When Ir(111) with adsorbed CH3F is calculated with detailed balance with unit sticking on optB88-vdW//rev-vdW-DF2 (remark: the same calculation in rev-vdW-DF2 missed its lab check on binding energies), the log10 of the desorption rate constant in s⁻¹ (200 °C) is 11.7, the log10 of the desorption rate constant in s⁻¹ (300 °C) is 12.1 and the log10 of the desorption rate constant in s⁻¹ (400 °C) is 12.2.
We ran detailed balance with unit sticking on rev-vdW-DF2 on SiHBr3 adsorbed on the (10-12) facet of TaSi2 with Si as the terminating layer (remark: this method missed its lab check on binding energies) and found that its log10 of the desorption rate constant in s⁻¹ (200 °C) is 12.1, its log10 of the desorption rate constant in s⁻¹ (300 °C) is 12.9 and its log10 of the desorption rate constant in s⁻¹ (400 °C) is 13.3.
When Al(CH3)ClI adsorbed on the (110) facet of Al3Ta with Al as the terminating layer is calculated with detailed balance with unit sticking on RPBE//rev-vdW-DF2 (remark: the same calculation in rev-vdW-DF2 missed its lab check on binding energies), the log10 of the desorption rate constant in s⁻¹ (200 °C) is 5.9, the log10 of the desorption rate constant in s⁻¹ (300 °C) is 7.9 and the log10 of the desorption rate constant in s⁻¹ (400 °C) is 9.3.
When CH2CHNH2 on the Ni/Si-terminated NiSi(010) surface (b < a < c setting) is calculated with detailed balance with unit sticking on r²SCAN+rVV10//rev-vdW-DF2 (remark: the same calculation in rev-vdW-DF2 missed its lab check on binding energies), the log10 of the desorption rate constant in s⁻¹ (200 °C) is -10.1, the log10 of the desorption rate constant in s⁻¹ (300 °C) is -5.0 and the log10 of the desorption rate constant in s⁻¹ (400 °C) is -1.5.
When CH3C(CH3)O adsorbed on C54-TiSi2(111) with Si termination is calculated with detailed balance with unit sticking on rev-vdW-DF2 (remark: this method missed its lab check on binding energies), the log10 of the desorption rate constant in s⁻¹ (200 °C) is 7.0, the log10 of the desorption rate constant in s⁻¹ (300 °C) is 9.0 and the log10 of the desorption rate constant in s⁻¹ (400 °C) is 10.4.
When Al(acac)(CH3)2 adsorbed on Mo(111) (acac: acetylacetonate) is calculated with detailed balance with unit sticking on RPBE//rev-vdW-DF2 (remark: the same calculation in rev-vdW-DF2 missed its lab check on binding energies), the log10 of the desorption rate constant in s⁻¹ (200 °C) is 10.1, the log10 of the desorption rate constant in s⁻¹ (300 °C) is 11.9 and the log10 of the desorption rate constant in s⁻¹ (400 °C) is 13.1.
We ran detailed balance with unit sticking on optB88-vdW//rev-vdW-DF2 on SiH4 adsorbate on PtSi(011) with Si termination, indexed with axes b < a < c (remark: the same calculation in rev-vdW-DF2 missed its lab check on binding energies) and found that its log10 of the desorption rate constant in s⁻¹ (200 °C) is 11.1, its log10 of the desorption rate constant in s⁻¹ (300 °C) is 11.4 and its log10 of the desorption rate constant in s⁻¹ (400 °C) is 11.6.
When SiBr2 adsorbed on the (110) facet of Mo3Si with Si as the terminating layer is calculated with detailed balance with unit sticking on RPBE//rev-vdW-DF2 (remark: the same calculation in rev-vdW-DF2 missed its lab check on binding energies; some starts fell apart, so it may be short-lived), the log10 of the desorption rate constant in s⁻¹ (200 °C) is -0.3, the log10 of the desorption rate constant in s⁻¹ (300 °C) is 2.7 and the log10 of the desorption rate constant in s⁻¹ (400 °C) is 4.8.
When Pt(111) with adsorbed CH3CH2CH2CH3 is calculated with detailed balance with unit sticking on optB88-vdW//rev-vdW-DF2 (remark: the same calculation in rev-vdW-DF2 missed its lab check on binding energies), the log10 of the desorption rate constant in s⁻¹ (200 °C) is 8.8, the log10 of the desorption rate constant in s⁻¹ (300 °C) is 10.0 and the log10 of the desorption rate constant in s⁻¹ (400 °C) is 10.8.
When the AlH3 adsorbate on the Al/Co-terminated CoAl(110) facet is calculated with detailed balance with unit sticking on RPBE//rev-vdW-DF2 (remark: the same calculation in rev-vdW-DF2 missed its lab check on binding energies), the log10 of the desorption rate constant in s⁻¹ (200 °C) is -16.6, the log10 of the desorption rate constant in s⁻¹ (300 °C) is -11.0 and the log10 of the desorption rate constant in s⁻¹ (400 °C) is -7.1.
When the cyclic fragment cyclo[C(CH2CH3)(SiH3)CHCHCHCH] on the Si-terminated IrSi(011) slab (cell axes b < a < c) is calculated with detailed balance with unit sticking on optB88-vdW//rev-vdW-DF2 (remark: the same calculation in rev-vdW-DF2 missed its lab check on binding energies), the log10 of the desorption rate constant in s⁻¹ (200 °C) is 1.8, the log10 of the desorption rate constant in s⁻¹ (300 °C) is 4.8 and the log10 of the desorption rate constant in s⁻¹ (400 °C) is 6.9.
We ran detailed balance with unit sticking on optB88-vdW//rev-vdW-DF2 on Hacac adsorbed on Al/Ir-terminated IrAl(110) (Hacac: acetylacetone (enol)) (remark: the same calculation in rev-vdW-DF2 missed its lab check on binding energies) and found that its log10 of the desorption rate constant in s⁻¹ (200 °C) is 4.0, its log10 of the desorption rate constant in s⁻¹ (300 °C) is 6.7 and its log10 of the desorption rate constant in s⁻¹ (400 °C) is 8.6.